DFT results

N/IrSi(011) with Si termination, N present as an atomic layer (b < a < c, N coverage 5.1 nm⁻²) was studied in BEEF-vdW on rescaled rev-vdW-DF2 geometries (remark: the same calculation in rev-vdW-DF2 missed its lab check on pure metals; the layer reconstructs the surface, and other reconstructions may be lower; metastable, as a structure with two adatoms bonded lies lower), where its mean E_ads per N from NH3(g) with release of 3/2 H2(g), negative for exothermic adsorption equals 1.68 eV.

Within rev-vdW-DF2, a layer of N adatoms on Ni/Si-terminated NiSi(010) (b < a < c, N coverage 5.2 nm⁻²) (remark: this method missed its lab check on pure metals) is found to have a mean E_ads per N from NH3(g) with release of 3/2 H2(g), negative for exothermic adsorption of -0.20 eV.

Within RPBE on rescaled rev-vdW-DF2 geometries, a layer of atomic N on the Si-terminated ZrSi2(021) surface (axes c < a < b, 9.8 N atoms/nm²) (remark: the same calculation in rev-vdW-DF2 missed its lab check on pure metals; the layer reconstructs the surface, and other reconstructions may be lower) is found to have a mean E_ads per N from NH3(g) with release of 3/2 H2(g), negative for exothermic adsorption of 0.33 eV.

a layer of atomic N on the Mo/Si-terminated tetragonal MoSi2(110) surface (5.6 N atoms/nm²) was studied in RPBE on rescaled rev-vdW-DF2 geometries (remark: the same calculation in rev-vdW-DF2 missed its lab check on pure metals), where its mean E_ads per N from NH3(g) with release of 3/2 H2(g), negative for exothermic adsorption equals 0.41 eV.